Calculated properties

According to r²SCAN, Cd8Se3Te5 (Pm) (-3.6% uniaxial strain along [010]) has an energy relative to the unstrained cell of 6.050 meV/atom and a uniaxial stress, positive in tension of -1.574 GPa. At the SevenNet-0 (machine-learned potential) level, hexagonal Ge3W5 (P63/mcm) (+1% biaxial strain in the (10-10) plane) shows an energy relative to the unstrained cell of 0.223 meV/atom and a mean in-plane stress, positive in tension of 1.710 GPa. At the GGA-PBE level, cubic Mn2NiSe4 (Fd-3m) (-0.75% uniaxial strain along [001]) (remark: doubtful) shows a volume of 19.3 Å³ per atom. According to MACE-MPA-0 (machine-learned potential), orthorhombic KLaO6Zr2 (Pmm2) has a bulk modulus of 131 GPa.